Computed values

Calculations on MgSc3N (Pm-3m, #221) with DFT-r2SCAN yield a strongest Raman line efficiency of 0 ×10⁻⁹ per cm per sr and a total Raman efficiency of 0 ×10⁻⁹ per cm per sr.
Calculations on Mo2Cs3Br9 (P63/mmc, #194) with r2SCAN+U+rVV10 yield a rms displacement along one axis at 0 K (Cs) of 0.052 Å, a rms displacement along one axis at 0 K (Mo) of 0.041 Å and a rms displacement along one axis at 0 K (Br) of 0.052 Å.
With r2SCAN with spin–orbit coupling, we obtain for holes in CaBiO3 (R3) a Seebeck coefficient at 300 K (doping 1e+18 per cm³) of 694 μV/K, a Seebeck coefficient at 300 K (doping 1e+19 per cm³) of 495 μV/K, a Seebeck coefficient at 300 K (doping 1e+20 per cm³) of 298 μV/K and a Seebeck coefficient at 300 K (doping 1e+21 per cm³) of 112 μV/K.
Calculations on V6Sr8O19 (C2, #5) with r2SCAN+U yield a highest phonon frequency of 878 cm-1, a highest longitudinal phonon frequency at gamma of 876 cm-1, a mean phonon frequency of 315 cm-1, a Debye temperature of the mean phonon frequency of 605 K, a widest phonon gap of 97 cm-1 and a zero point energy of 58.6 meV/atom.